At the r²SCAN level, Ca2InAlS5 (space group Cmc21) shows a bulk modulus of 49 GPa. According to r²SCAN, TbRh3B2 (space group P6/mmm) has a bulk modulus of 227 GPa. At the r²SCAN level, BaSrAg$_2$Zn$_2$ (space group P$\bar{3}$m1, no. 164) shows a bulk modulus of 37 GPa. According to r²SCAN, SrSc$_4$Zn$_5$ (space group P4/mmm, no. 123) has a bulk modulus of 67 GPa. At the r²SCAN level, Ti$_2$Ga (space group P6$_3$/mmc, no. 194) shows a bulk modulus of 119 GPa. According to r²SCAN, TaV$_4$Sb$_4$ (space group I4/m, no. 87) has a bulk modulus of 54 GPa. At the r²SCAN level, MnCuAu$_2$ (space group P4/mmm, no. 123) shows a bulk modulus of 138 GPa. According to r²SCAN, Ca$_5$Ga$_2$Sb (space group I4/mcm, no. 140) has a bulk modulus of 35 GPa. At the r²SCAN level, Mn$_5$Co$_6$Sb (space group Immm, no. 71) shows a bulk modulus of 196 GPa. At the r2SCAN+U level, Sr$_3$FeO$_4$F (space group I4/mcm, no. 140) shows a bulk modulus of 94 GPa. At the r²SCAN level, Zr2S (space group P63/mmc) shows a bulk modulus of 125 GPa. According to r²SCAN, Ba$_2$LaHfO$_6$ (space group C2/m, no. 12) has a bulk modulus of 108 GPa. At the r2SCAN+U level, Mn$_2$TiSnO$_6$ (space group R3, no. 146) shows a bulk modulus of 186 GPa. At the r²SCAN level, Ti$_8$Ga$_4$CN$_3$ (space group P$\bar{3}$m1, no. 164) shows a bulk modulus of 166 GPa. At the r²SCAN level, BaMg$_9$Al$_3$ (space group C2/m, no. 12) shows a bulk modulus of 43 GPa. At the r²SCAN level, Y$_4$CuSe$_2$S (space group P2/m, no. 10) shows a bulk modulus of 77 GPa. At the r²SCAN level, Rb$_2$Ti(PO$_4$)$_2$ (space group P$\bar{3}$, no. 147) shows a bulk modulus of 47 GPa. According to r²SCAN, CsLa(CO$_3$)$_2$ (space group C2/c, no. 15) has a bulk modulus of 51 GPa. At the r²SCAN level, Ba2Pt6GaGe (space group R-3m) shows a bulk modulus of 113 GPa. At the r²SCAN level, CsLaNb$_2$O$_7$ (space group P4/mmm, no. 123) shows a bulk modulus of 83 GPa. At the r²SCAN level, Mg7Rh2In2 (space group Immm) shows a bulk modulus of 60 GPa. According to r²SCAN, VNi9Ge2 (space group P4/mmm) has a bulk modulus of 222 GPa. According to r²SCAN, Ca2Cu3ZnGe4 (space group P-4m2) has a bulk modulus of 84 GPa. At the r²SCAN level, Sc$_4$Ag$_2$InGa (space group R$\bar{3}$m, no. 166) shows a bulk modulus of 85 GPa.